DFT results

When the (112̄0) surface plane of trigonal SnGe₂SeTe₂ (space group P3m1, trigonal) (6.3 Å slab) is calculated with HSE06@PBE, the calculated minimum direct energy gap is 0.952 eV.
When the (010) surface plane of orthorhombic Ga₂InAs₃ (space group Imm2, orthorhombic) (18.3 Å slab) is calculated with LDA, the calculated minimum direct energy gap is 0.572 eV.